Computed values

Compound  Symmetry  System  Functional  Remark  Result
Cd1 In2 O6 Zn2  R3m  at 10 GPa  MACE-MPA-0 (machine-learned potential)  without LO-TO splitting  ω_max(Γ) 692 cm^-1
Re3S5Te  Cm  -  BEEF-vdW  -  V/N 20.2 Å3/atom
O6 Pb1 Ru1 Te1  P312  -  SevenNet-0 (machine-learned potential)  without LO-TO splitting  ω_max(Γ) 559 cm^-1
lithium niobate-type ZnGeO₃  -  -1% uniaxial strain along [11-20]  DFT (r2SCAN)  -  lowest ω_opt(Γ) (< 0 if imaginary) 126.9 cm^-1; ⟨ε∞⟩ 4.274; zero-frequency electronic refractive index (directional average) 2.067